We ran ωB97X-D3(BJ) on gaseous MoHF2⁺ (triplet, cation of: difluorohydridomolybdenum) and found that its Mo–H separation is 1.665 angstrom, its distance from central Mo to ligand F is 1.765 angstrom, its θ_F-Mo-F is 140 ° and its bond angle ∠(F–Mo–H) is 110 °.